hybrid DFT (HSE06) predicts that TiNb2 in I4/mmm has an E_f of 0.1 eV/atom.

HSE06+D3 predicts that Kr (krypton) in P6_3/mmc (at 3 GPa) has a computed electronic band gap of 8.9 eV. Experimentally, Kr (solid, Fm-3m) at ambient pressure has a band gap of 11.7 eV (20 K, optical absorption).

PET-OMAD-S (machine-learned potential) gives Ta3ZrW2 in P4/mmm (+2% uniaxial strain along [001]) a lowest zone-center optical phonon frequency (negative if imaginary) of 62.90 1/cm.

DFT (LDA) predicts that ICl (iodine chloride) in P2_1/c has an E_f of -0.7 eV/atom. As measured, it has a formation enthalpy of -8.03 kcal/mol (298 K).

hybrid DFT (HSE06) gives Mg2ZnO3 in Immm (at 8 GPa) a computed minimum vertical band gap of 5.768 eV.

DFT (r2SCAN) predicts that B19 TiPt in Pmma (+1% biaxial strain in the (001) plane) has a lowest zone-center optical phonon frequency (negative if imaginary) of 68.31 1/cm.

DFT (PBEsol) gives Cs2Na2SeIBr in I4mm an elastic stiffness constant C33 of 5.51 GPa, an elastic stiffness constant C44 of 2.12 GPa, a VRH Poisson's ratio of 0.282, a vL (polycrystal) of 2.025 km/s, a transverse sound velocity vt of the polycrystalline aggregate of 1.116 km/s and an elastic Debye temperature θD of 104.6 K.

rMS-RPBEl predicts that IrWO5 in Amm2 has a V/N of 13 A^3/atom.

DFT (PBEsol) predicts that Zr2Al in I4/mmm has an E_f of -0.3 eV/atom.

r²SCAN+rVV10 predicts that MnCo2Ga3 in P4/mmm (-1.2% biaxial strain in the (110) plane) has a computed electronic band gap of 0.0 eV.

DFT (r2SCAN) predicts that MgCd3S2Se2 in R3m (-2% biaxial strain in the (0001) plane) has a V/N of 20 A^3/atom.

DFT (r2SCAN) predicts that In2SSe2 in I4_1md (remark: doubtful) has a phonon thermal conductivity along the c-axis at room temperature of 1.458 W m⁻¹ K⁻¹.